[SevenNet-l3i5 (machine-learned potential)] orthorhombic iron cobalt germanide (FeCo3Ge) in #63: energy of formation = -0.18 eV/atom
[rSCAN] monoclinic ordered ZnGeSb1.5P0.5 in #5 (remark: doubtful: it includes the strain energy of another functional's geometry): energy of formation = -0.08 eV/atom
[PBEsol] monoclinic Sr2O5I in #5: energy of formation = -1.83 eV/atom
[HSE06] tetragonal molybdenum vanadium oxide (Mo2VO6) in #136 (remark: doubtful: it includes the strain energy of another functional's geometry): energy of formation = -2.09 eV/atom
[r2SCAN] tetragonal TaVAl6 intermetallic in #123: energy of formation = -0.35 eV/atom
[optPBE-vdW] VSn3S3Se5 in Pm, sheet, 1 layer (remark: doubtful: it includes the strain energy of another functional's geometry): energy of formation = -0.38 eV/atom
[HSE06] monoclinic potassium iron silver fluoride (KFeAgF6) in #5: energy of formation = -2.25 eV/atom
[HSE06] tetragonal ordered MgS0.5Te0.5 in #122 (remark: doubtful: it includes the strain energy of another functional's geometry): energy of formation = -1.28 eV/atom